DFT results

Al₂TeSe, S substitutional on Se in a sheet, substituted fraction x = 1/12 | hybrid DFT (HSE06) (remark: doubtful) | ionization potential: 5.78 eV
HfSrLi₂Ge₂ in P6̄2m, hexagonal, neutral Sr monovacancy, 36-atom cell, chemical potentials of the pure elements | DFT (r2SCAN) (remark: doubtful: it includes the strain energy of another functional's geometry) | ΔEf: 2.37 eV
Ga₃AsSb₂(010) surface in Imm2, orthorhombic, 6.3 Å thick film | DFT (r2SCAN) | computed band-gap energy: 0.33 eV
4H-Au in P63/mmc | DFT (PBE) | D(E) averaged from about 0.2 eV below to about 0.2 eV above EF: 0.300 states/eV per atom | Fermi-surface average of vF: 12.99 10⁵ m/s